First-principles data

Within r2SCAN, germanium substituting for gallium (GeGa) in a-O0.5714In0.1429Ga0.1429Zn0.1429 (site average, Fermi energy at the valence band maximum, relative to elemental Ge and α-Ga) (remark: the same calculation in HSE06 failed its lab check; a learned potential made the glass; only 2 of 6 sites gave a value) is found to have a formation energy E^f[X^q] at q = -1 of 3.79 eV.